First-principles data

formula, space group, case, theory, remark, result
α-quartz SiO2(10-10) with 7.6 vicinal silanols per nm², -, "Si atom (in C5H16NSi, which has no bond to the surface; bonded to N and 3 C) of reacted SiMe3(NMe2) (turned into C5H16NSi (with H from the slab, with no bond to the surface)), coverage 0.76 per nm²", r2SCAN ΔSCF on r2SCAN+rVV10 geometries, "its lab check passed, but had no case like this; other products may be lower", "Si 2p3/2 core-level binding energy (CLBE, from the surface's pre-adsorption vacuum level, aligned to one measured peak) 107.29 eV; Si 2p3/2 core-level shift with respect to the substrate line -1.50 eV; Si 2p3/2 CLS in the initial-state approximation, relative to the substrate peak -1.14 eV; final-state term of ΔE_B(Si 2p3/2) relative to the substrate peak -0.36 eV"
4H-SiC, -, "pair made of a Sc dopant on a Si site and a P dopant on a C site, 4H polytype, charge +1, spin 1/2, on the quasi-cubic site of C and the quasi-cubic site of Si, about Cs symmetry, nucleus: C with 3 Si at 1.86 to 1.91 Å and 1 Sc at 2.14 Å, with the most spin", DFT-HSE06, -, "carbon-13 contact hyperfine coupling 65.2 MHz; dipolar part of the ¹³C hyperfine interaction, (A∥ − A_iso)/2 54.7 MHz; site spin magnetisation (Voronoi-cell integration) 0.578 electrons; s-projected spin magnetization within the atom's PAW sphere 0.019 electrons; local p-channel spin population (PAW-sphere projection) 0.310 electrons"
monoclinic Ga2O3, -, "pair made of a Mg dopant on a Ga site and an Al dopant on a Ga site, charge +1, spin 1, on the Ga site with 6 O at a mean 2.00 Å and the Ga site with 6 O at a mean 2.00 Å, about C1 symmetry, nucleus: Ga with 4 O at 1.80 to 1.93 Å, 3.63 Å from the atom with the most spin", r2SCAN on HSE06 geometries, -, C_Q(⁶⁹Ga) 29.8 MHz; site spin magnetisation (Voronoi-cell integration) -0.006 electrons
C, Fd-3m, "Tc on C's site, charge 0, spin 1/2, about D2d symmetry, nucleus: C with 4 C at 1.54 to 1.56 Å, 2.96 Å from the atom with the most spin, mean of 8 alike", DD-PBE0 on HSE06 geometries, -, "carbon-13 contact hyperfine coupling -1.04 MHz; dipolar part of the ¹³C hyperfine interaction, (A∥ − A_iso)/2 0.66 MHz; site spin magnetisation (Voronoi-cell integration) 0.000 electrons"
the gas-phase abstraction Ru(cymene)(chd) + OH → Ru(cyclo[C(CH(CH2)(CH3))CHCHC(CH3)CHCH])(chd) + H2O, -, "chd: 1,3-cyclohexadiene, cymene: p-cymene", transition-state theory with Eckart tunneling on PBE0-D3(BJ)//ωB97X-D3(BJ), not checked against measurements, log10(k_∞/cm³ molecule⁻¹ s⁻¹) at 100 °C -11.2; log10(k_∞/cm³ molecule⁻¹ s⁻¹) at 200 °C -11.6; log10(k_∞/cm³ molecule⁻¹ s⁻¹) at 300 °C -11.8; log10(k_∞/cm³ molecule⁻¹ s⁻¹) at 400 °C -12.0
a single W adatom on Cu(111) with Si in a quarter of its top layer, -, -, transition-state theory on r2SCAN+rVV10, "not checked against measurements; functionals disagree on its spin; the added element's arrangement is assumed; the prefactor is assumed, and may be tenfold off", "site-exchange rate per path with a top-layer atom, 25 °C 4200 s⁻¹; site-exchange rate per path with a top-layer atom, 100 °C 290000 s⁻¹; site-exchange rate per path with a top-layer atom, 250 °C 3.6e+07 s⁻¹; site-exchange rate per path with a top-layer atom, 400 °C 5.3e+08 s⁻¹"
Co diffusion along the Σ13 (31-40)[0001] symmetric tilt grain boundary in hcp Ru, -, -, DFT-PBEsol, the same calculation in r2SCAN missed its lab check, "E(substitutional Co) − E(most stable Co state there) 0.00 eV; relative stability of the Co_Ru–V_Ru pair (energy above the most stable Co state there) 1.25 eV; relative energy of the Co interstitial or interstitialcy, referenced to the most stable Co state there 1.17 eV"
monoclinic HfO2, -, "pair made of the O vacancy and a C dopant on an O site, on the O site with 4 Hf neighbours at a mean 2.20 Å and the O site with 3 Hf neighbours at a mean 2.08 Å, net spin 0 μB at charge +2 and 1 μB at charge +1, in a metastable form at charge +2", DD-r2SCAN, one charge is never the lowest (negative U), ε(2+/1+) − E_v 2.16 eV; E_c − ε(2+/1+) 4.42 eV
"capacitor at V = 0 (film: wurtzite Ga0.67Sc0.33N (0001), both electrodes: ZrN (111) with N termination)", -, "8 cation planes thick, ordered alloy with zigzag chains of the rarer cation, rock-salt ZrN strained to fit the film, abrupt single-domain model", RPBE on r2SCAN+rVV10 geometries, the same calculation in HSE06 missed its lab check; an electrode reconstructed, Φ_n (P pointing away from the interface) 2.75 eV; φ_Bn at the interface where P points from the film into the electrode 1.32 eV; depth of the valence-band maximum below the electrode Fermi level (P away from the interface) 0.35 eV; hole barrier height for polarization directed toward the interface 1.79 eV
"amorphous mixed oxide of indium, gallium and zinc in the atomic proportions 1:3:2", -, "Ga atom (with a share of the trapped electrons; neighbours O at 1.86, 1.87 and 1.92 Å; nearest metal Zn at 2.62 Å; 1.54 Å from the defect) at an O vacancy (charge 0; the missing O was bonded to 2 Ga and 1 Zn; nearest metals Ga at 1.5 Å, Ga at 1.5 Å, Zn at 2.0 Å, Ga at 2.9 Å and Zn at 3.5 Å)", r2SCAN ΔSCF, not checked against measurements; a learned potential made the glass, Ga 2p core-level binding energy shift relative to the Ga average in the defect-free film 0.07 eV
rutile TiO2, P42/mnm, "Al on Ti's site next to interstitial H, charge 0, atom: O with 1 H at 0.98 Å, 1 Al at 1.95 Å and 2 Ti at 2.15 to 2.16 Å, 1.0 Å from the defect", HSE06 ΔSCF on r2SCAN geometries, such values missed their lab check, change in oxygen 1s binding energy from its perfect-crystal value 1.83 eV
bilayer of a-HfO2 on top of a-InGaZnO4, -, Ga atom (bonded to 3 O at 1.83 to 1.94 Å and 1 In at 2.64 Å; 2.3 Å from the defect's centre; 6.8 Å into the amorphous InGaZnO4 from the other interface) at an O vacancy with added 2 H (charge +2; 5.1 Å into the amorphous InGaZnO4 from the interface) in a stack, PBEsol ΔSCF on HSE06 geometries, atoms' shifts narrowly missed their lab check; one small model of the interface; includes a wider rearrangement of the stack; the passivant doesn't stay bonded at the defect, "ΔBE(Ga 2p) vs. the interior mean of defect-free amorphous InGaZnO4 0.20 eV; Ga 2p initial-state shift with respect to the average binding energy in the interior of the amorphous InGaZnO4 without the defect 0.78 eV; Ga 2p binding energy shift arising from final-state effects, relative to the average line inside the amorphous InGaZnO4 in the absence of the defect -0.58 eV"